hybrid DFT (HSE06) run on HgCd5STe5 (space group Pmm2) finished: lattice parameter a = 4.570 Å, unit-cell parameter b = 4.570 Å, c lattice constant = 19.26 Å, crystallographic density Dx = 5.915 g/cm^3, mean nearest-neighbor separation = 2.777 Å
OFR2 run on AuInSb (space group F-43m) finished: theoretical energy gap = 0.0 eV
LDA+U run on C16H28CuN2O2 (space group C2/c) finished: largest on-site spin moment = 0.588 μB
DFT (r2SCAN) run on CaTiIrAl (space group P-42m) finished: V/N = 17 Å³/atom
DFT (r2SCAN) run on VS (vanadium monosulfide) (space group I41md), cell parameters taken from NbS finished: bulk modulus = 73 GPa
B3PW91 run on Nb2SrBa3O9 (space group P-3m1), uniaxial strain ε = +2.4% along [11-20] finished: theoretical energy gap = 4.7 eV
hybrid DFT (HSE06) run on WPdNi6 (space group P4/mmm) finished: E_form = 0.1 eV/atom
DFT (PBEsol) run on ZnAgAs (space group P63mc) finished: crystallographic density Dx = 6.954 g/cm^3, mean nearest-neighbor separation = 2.478 Å, lattice parameter a = 4.442 Å, c lattice constant = 6.935 Å, ⟨dNN⟩ (Ag site, 6-fold coordination) = 2.621 Å
rMGGAC run on CuNiCo (space group I4mm) (remark: doubtful: the run may have ended in a false, metastable or unconverged electronic or spin state) finished: DOS near EF (about ±0.2 eV) = 0.759 states/eV per atom, mean Fermi velocity ⟨vF⟩ = 3.562 10⁵ m/s, spin polarisation in the vicinity of the Fermi level = -58.90 %, largest on-site spin moment = 2.005 μB
rVV10 run on NbMoWReSe8 (space group Pmm2) finished: DOS near EF (about ±0.4 eV) = 0.476 states/eV per atom
DFT (r2SCAN) run on W5Mo4Fe (space group P4/mmm), on the lattice of Nb5Mo4Fe finished: DOS near EF (about ±0.2 eV) = 0.496 states/eV per atom, spin polarisation in the vicinity of the Fermi level = -10.97 %, largest on-site spin moment = 2.683 μB
rVV10 run on C20H17ClN2O4 (space group P1), 8 GPa (remark: doubtful) finished: harmonic mean of the directional hole effective masses = 2.109 m₀